When the activated complex through which Nb(CH₃)₃Cl₂ and BH₃ exchange ligands in the gas phase to form NbH(CH₃)₂Cl₂ and BH₂CH₃ (via the spin-singlet route) is calculated with ωB97X-D3(BJ), the d(Nb–C) of the breaking bond is 2.17 angstrom, the MBO(Nb–C) for the breaking bond is 1.06, the d(B–H) of the breaking bond is 1.20 angstrom, the MBO(B–H) for the breaking bond is 0.91, the incipient Nb–H bond distance is 2.77 angstrom and the Mayer bond order of the forming Nb-H bond is 0.07.

When the product complex of the gas-phase protolysis NbCp(CO)4 + HI → NbI(CO)4 + CpH (singlet state) is calculated with ωB97X-D3(BJ), the Nb-C internuclear distance for the bond broken in going from reactants to products is 2.28 angstrom, the bond order (Mayer) of the Nb–C bond broken on going from reactants to products is 2.27, the H-I internuclear distance for the bond broken in going from reactants to products is 4.84 angstrom, the bond order (Mayer) of the H–I bond broken on going from reactants to products is 0.00, the Nb–I distance (bond formed in the reaction) is 2.80 angstrom and the Nb-I Mayer bond order (bond formed by the reaction) is 1.02.